{"formula": "(Ba, Ta) co-doped monoclinic HfO2 (P21/c) with 6.25% Ba and 12.5% Ta on the cation sites", "case": "zero stress, one Hf26Ta4Ba2O64 special quasirandom structure (SQS)", "xc": "r2SCAN+rVV10", "unit-cell angle β [°]": 98.3, "cell volume divided by the number of cation sites [Å³]": 35.55}
{"formula": "monoclinic (P21/c) HfO2 with Tb on 6.25% of the cation sites and compensating vacancies on 1.56% of the O sites", "case": "stress-free, one quasi-random Hf30Tb2O63 cell", "xc": "r2SCAN+rVV10", "unit-cell angle β [°]": 99.2, "cell volume divided by the number of cation sites [Å³]": 34.81}
{"formula": "(Sr, Ta) co-doped monoclinic Hf0.5Zr0.5O2 (P21/c) with 3.12% Sr and 6.25% Ta on the cation sites", "case": "zero stress, one Zr15Hf14Ta2SrO64 special quasirandom structure (SQS)", "xc": "r2SCAN+rVV10", "unit-cell angle β [°]": 99.0, "cell volume divided by the number of cation sites [Å³]": 34.73}
{"formula": "monoclinic (P21/c) ZrO2 with Sc on 12.5% of the cation sites and W on 6.25% of the cation sites", "case": "stress-free, one quasi-random Zr26Sc4W2O64 cell", "xc": "r2SCAN+rVV10", "unit-cell angle β [°]": 99.1, "cell volume divided by the number of cation sites [Å³]": 34.52}
{"formula": "Sc,Cl-codoped monoclinic Hf0.5Zr0.5O2 (P21/c) with Sc on 6.25% of cation sites and Cl on 3.12% of anion sites", "case": "zero stress, one Hf15Zr15Sc2O62Cl2 special quasirandom structure (SQS)", "xc": "r2SCAN+rVV10", "unit-cell angle β [°]": 98.9, "cell volume divided by the number of cation sites [Å³]": 34.82}
{"formula": "Al,H-codoped monoclinic Hf0.5Zr0.5O2 (P21/c) with Al on 6.25% of cation sites and H on 3.12% of anion sites", "case": "zero stress, one Hf15Zr15Al2O62H2 special quasirandom structure (SQS)", "xc": "r2SCAN+rVV10", "unit-cell angle β [°]": 99.6, "cell volume divided by the number of cation sites [Å³]": 34.31}